Simulation summary

r2SCAN predicts that an H atom (neighbours Ga at 1.53 Å (which has 3 O); nearest O at 2.53 and 2.57 Å) at an O vacancy holding one H (charge -1; as H on metal; the missing O was bonded to 1 In and 2 Ga; nearest metals Ga at 1.6 Å, In at 1.6 Å, Ga at 2.2 Å, In at 3.1 Å and Ga at 3.6 Å) in amorphous InGaZnO4 generated with a cooling rate of 3 K/ps (remark: such values missed their lab check, which had only other elements; a learned potential made the glass; metals trap two of the electrons, and in HSE06 such forms are almost never as stable as charge +1) has a nuclear quadrupole coupling constant C_Q of ²H of 0.089 MHz and an electric field gradient asymmetry parameter of 0.03.